Co1 S4 Ta1 (Pmn2$_1$)
functional: r2SCAN+rVV10
elastic constant (C11): 205 GPa
elastic constant (C12): 37.5 GPa
elastic constant (C13): 13.0 GPa
elastic constant (C22): 139 GPa
elastic constant (C23): 10.6 GPa
elastic constant (C33): 39.7 GPa

La3Ni2Ge2 (Immm)
functional: DFT-r2SCAN
elastic constant (C11): 120 GPa
elastic constant (C12): 50.1 GPa
elastic constant (C13): 49.4 GPa
elastic constant (C22): 113 GPa
elastic constant (C23): 54.2 GPa
elastic constant (C33): 97.1 GPa

Co1 Ni1 O6 Y2 (P2$_1$/c)
functional: r2SCAN+U
elastic constant (C44): 113 GPa
elastic constant (C55): 83.7 GPa
elastic constant (C66): 73.3 GPa
elastic constant (C15): -5.4 GPa
elastic constant (C25): -2.2 GPa
elastic constant (C35): 11.4 GPa

Co2 Sn5 Y4 (C2/m)
functional: DFT-r2SCAN
elastic constant (C46): 4.8 GPa

Mg3 Pd12 Sn1 (P4/mmm)
functional: DFT-r2SCAN
elastic constant (C11): 181 GPa
elastic constant (C12): 128 GPa
elastic constant (C13): 136 GPa
elastic constant (C33): 175 GPa
elastic constant (C44): 69.9 GPa
elastic constant (C66): 67.0 GPa

Ca1 Ir2 Si2 (I4/mmm)
functional: DFT-r2SCAN
elastic constant (C11): 311 GPa
elastic constant (C12): 120 GPa
elastic constant (C13): 76.5 GPa
elastic constant (C33): 230 GPa
elastic constant (C44): 88.5 GPa
elastic constant (C66): 143 GPa

Na1 Pb3 (Pm$\bar{3}$m)
functional: DFT-r2SCAN
elastic constant (C11): 43.9 GPa
elastic constant (C12): 33.8 GPa
elastic constant (C44): 12.4 GPa

MoAlB MAB phase
functional: DFT-r2SCAN
elastic constant (C44): 205 GPa
elastic constant (C55): 173 GPa
elastic constant (C66): 183 GPa